Simulation summary

An O atom (bonded to 2 Ga and 1 Zn; 3.80 Å from the defect) at an O vacancy (charge +2; the missing O was bonded to 2 In, 1 Ga and 1 Zn; nearest metals Ga at 2.1 Å, In at 2.2 Å, In at 2.7 Å, Zn at 2.9 Å and Ga at 3.1 Å) in a-InGaZnO4 (low density, 4.75 g/cc) was studied in DFT-r2SCAN (remark: not checked against measurements; a learned potential made the glass; includes a lasting rearrangement of the glass; without the cell's charged background, about 0.2 eV higher per unit of positive charge; with the core hole its sign may differ), where its initial-state O 1s binding-energy shift (relative to its element's mean in the defect-free film) equals 0.30 eV and its initial-state O 1s binding-energy shift (relative to the same atom without the defect) equals 0.18 eV.
Within PBEsol on r²SCAN+rVV10 geometries, perovskite-type CaTiO3 ((110) film at 0% biaxial strain, space group P-1, pseudocubic axes a ≤ b) (remark: this method missed its lab check) is found to have an optical permittivity along a of 6.29, an optical permittivity along b of 6.28 and an optical permittivity along c of 6.29.
The complex formed by a hydrogen interstitial defect and a zirconium substitutional on hafnium in monoclinic hafnium dioxide in #14 (net spin 1 μB at charge 0 and 0 μB at charge -1, in a metastable form at charge 0) was studied in DFT-r2SCAN (remark: one charge is never the lowest (negative U); this method missed its lab check), where its transition level above valence band (0/-1) equals 1.91 eV and its transition level below conduction band (0/-1) equals 2.68 eV.
The band of the symmetric C-H stretch of CH3 bonded to Al (2 modes per cell) at the reacting site after the step Si-H* + AlMe3 → Si-AlMe2* + CH4 on Si(100)-(2×1), with one H on each dimer atom (1.2 nm² cell) was studied in DFT-PBEsol (remark: the product may have lower forms), where its mean length of the stretching bonds equals 1.106 Å.
Within DFT-PBEsol, polar orthorhombic (Pca21) ZrO2 with Y on 6.25% of the cation sites, Ti on 3.12% of the cation sites and compensating vacancies on 1.56% of the O sites (stress-free, one quasi-random Zr29Y2TiO63 cell, single domain, axis 1 the long one and 3 along the polarization as counted from fluorite) (remark: not checked against measurements; functionals disagree widely) is found to have a piezoelectric constant d33,f of a clamped film (along c) of -3.81 pm/V.
Within RPBE-D3//r²SCAN+rVV10, (bis(trimethylsilyl)amido)diethylindium adsorbed on hydroxylated α-Al2O3(0001), with 15.3 bridging OH per nm² (coverage 0.73 per nm², intact) (remark: not checked against measurements) is found to have an adsorption energy (negative if bound) of -1.58 eV.
an isolated pair of neutral F and Cr atoms (lowest electronic state found, spin-unrestricted) was studied in scalar-relativistic r²SCAN, where its expectation value of S² (0.9 Å apart) equals 0.76, its expectation value of S² (1 Å apart) equals 0.76, its expectation value of S² (1.1 Å apart) equals 8.75, its expectation value of S² (1.2 Å apart) equals 8.76, its expectation value of S² (1.3 Å apart) equals 8.76 and its expectation value of S² (1.4 Å apart) equals 8.76.
Within transition-state theory on r²SCAN+rVV10, the reaction O-[C3H9Si]* + HfCp2Me2 → O-Hf(C5H5)2Me* + [C3H9Si]Me (HfCp2Me2 = bis(cyclopentadienyl)dimethylhafnium) at a full inhibitor layer of (dimethylamino)trimethylsilane (bound by SiMe3(NMe2) + H* → SiC3H9* + C2H7N; 2.8 per nm²), less one molecule per cell, on amorphous SiO2 surface bearing 4.1 OH groups per nm² (1.45 nm² cell, gas at 10 Pa) (remark: not checked against measurements; an unconfirmed saddle; one patch of a glass that a learned potential made; the separated products may be too high; the slab has a lower form; with estimated vibrations) is found to have a log10 of the net rate per site in s⁻¹, ignoring competing reactions (150 °C) of -18.6, a log10 of the net rate per site in s⁻¹, ignoring competing reactions (250 °C) of -15.5 and a log10 of the net rate per site in s⁻¹, ignoring competing reactions (350 °C) of -13.4.
CH2CO* dissociation to CH2C* + O* at the (111) surface of iridium was studied in r²SCAN+rVV10//rev-vdW-DF2 (remark: the same calculation in rev-vdW-DF2 missed its lab check), where its activation barrier from the adsorbed reactant equals 1.44 eV and its energy of the transition state relative to the gas-phase reactant equals -0.74 eV.
CH2CHCH(CH2)O* dissociation to CH2CHCHCH2* + O* at the (110) surface of molybdenum was studied in harmonic transition-state theory on optB88-vdW//rev-vdW-DF2 (remark: the same calculation in rev-vdW-DF2 missed its lab check on barriers), where its log10 of the forward rate constant in s⁻¹ (200 °C) equals 12.6, its log10 of the forward rate constant in s⁻¹ (300 °C) equals 12.7, its log10 of the forward rate constant in s⁻¹ (400 °C) equals 12.8 and its log10 of the backward rate constant in s⁻¹ (300 °C, per site at unit coverages) equals -4.6.
Within r²SCAN+rVV10, Lu-substituted Al0.83Sc0.17N in the rocksalt structure (Lu cation-site fraction 4.17%) (stress-free, one quasi-random Al38Sc8Lu2N48 cell) is found to have a volume per cation site of 18.07 Å³.
An N atom (bonded to 2 C and Ti; one of 2 alike) of intact adsorbed Ti(NMe2)4 on O-precovered Ru(0001) (0.25 ML, hcp sites, 2×2) (coverage 0.99 per nm²) was studied in PBEsol ΔSCF on r²SCAN+rVV10 geometries (remark: its lab check passed, but had no case like this), where its core-level N 1s binding energy (from the Fermi level, calibrated to one measured line) equals 398.24 eV.
A C atom (in C10H24MoN3; bonded to 3 H and N; one of 2 alike) of the adsorbed product of the step N-H* + Mo(NtBu)2(NMe2)2 → N-Mo(NtBu)2(NMe2)* + HNMe2 on (0001)-oriented β-Si3N4 with surface concentrations of 6.0 × 10¹⁴ NH2/cm² and 6.0 × 10¹⁴ NH/cm² (coverage 0.67 per nm²) was studied in PBEsol ΔSCF on r²SCAN+rVV10 geometries (remark: its lab check passed, but had no case like this; the product may have lower forms), where its core-level C 1s binding energy (from the vacuum level of the adsorbate-free surface, calibrated to one measured line) equals 289.69 eV.
Within scalar-relativistic PBE0, a free pair of neutral selenium and silver atoms (lowest electronic state found, relative to the separate atoms) (remark: not checked against measurements) is found to have an interaction energy (2.2 Å apart) of -1.878 eV.
Within r²SCAN+rVV10, a free-standing (11-20) film of 10 cation layers cut from wurtzite (P63mc) ZnO (with 4 H2O taken up on each face per 29 Å² cell) (remark: not checked against measurements) is found to have a mean cation Bader charge in cation layer 1 (counted from the surface, mean of both faces) of 1.32 e, a mean cation Bader charge in cation layer 2 (counted from the surface, mean of both faces) of 1.27 e, a mean cation Bader charge in cation layer 3 (counted from the surface, mean of both faces) of 1.27 e, a mean cation Bader charge in cation layer 4 (counted from the surface, mean of both faces) of 1.27 e and a mean cation Bader charge in cation layer 5 (counted from the surface, mean of both faces) of 1.27 e.
Within rev-vdW-DF2, S atom adsorbed on the surface of a freestanding 1T-SnS2 monolayer (remark: such values missed their lab check) is found to have a transition level above valence band (+2/0) of 0.16 eV, a transition level below conduction band (+2/0) of 1.32 eV and a transition level relative to the vacuum level (+2/0) of -6.79 eV.
Within r²SCAN+rVV10//rev-vdW-DF2, the rhodium (111) surface with adsorbed CH2CHCHCH2 (1.01 nm² cell) (remark: at best metastable in rev-vdW-DF2; a forced packing, past saturation; the slab's lower magnetic state isn't used) is found to have a mean adsorption energy per adsorbate (negative if bound) (5.0 per nm²) of -1.13 eV.
Within ωB97M-V without VV10//ωB97X-D3(BJ), gaseous SiH3 (name: silyl radical) (remark: not checked against measurements) is found to have a mean static electronic polarizability of 5.18 Å³.
Within HSE06 on r²SCAN geometries, an O atom (bonded to 2 In and 1 Ga; 3.18 Å from the defect) at an O vacancy holding one H (charge -1; as H on metal; the missing O was bonded to 3 In and 1 Zn; nearest metals In at 1.9 Å, In at 2.2 Å, In at 2.2 Å, In at 2.4 Å and Zn at 2.9 Å) in In-Ga-Zn oxide (amorphous, 4:2:3 metal atomic ratio) (remark: such values missed their lab check; a learned potential made the glass; it may ionize in a larger cell; metals trap two of the electrons, and in HSE06 such forms are almost never as stable as charge +1) is found to have a quadrupole coupling C_Q of ¹⁷O of 4.30 MHz.
Within DFT-PBEsol, chlorine hopping between interstitial positions in cubic diamond (carbon) (path: the lowest for long-range travel, charge -1) (remark: a change of spin could lower the barrier) is found to have a migration barrier of 2.47 eV.
the first intermediate in the aqueous cleavage of the Si-N bond of Si(NHSiH3)2F-NHSiH3 (a cluster model of silicon nitride) by HF with acetic acid (3 further explicit waters, etchant at 1 mol/L, its parts already together, associative path; at this point: adduct) was studied in ωB97M-V/SMD//B3LYP-D4, where its Si-N Wiberg bond order (bond to the leaving group) equals 0.75, its intrinsic atomic orbital charge on the central Si equals 1.82 e and its intrinsic atomic orbital charge on the leaving N equals -1.18 e.
BaAu2 in P6/mmm (r2SCAN structure) was studied in r²SCAN + spin-orbit coupling, where its product ρλ of resistivity and mean free path (constant mean free path, along a) equals 20.1 ×10⁻¹⁶ Ω m², its product ρλ of resistivity and mean free path (constant mean free path, along c) equals 37.3 ×10⁻¹⁶ Ω m² and its product ρλ of resistivity and mean free path (constant mean free path, from the conductivity's mean over directions) equals 23.8 ×10⁻¹⁶ Ω m².
the asymmetric 61.9° grain boundary (1 -5 5)/(-7 -1 1) (Σ17) in CsCl-type OsAl was studied in DFT-r2SCAN, where its excess volume per area equals 0.42 Å, its shortest Al-Al distance equals 2.49 Å, its shortest Al-Os distance equals 2.37 Å and its shortest Os-Os distance equals 2.47 Å.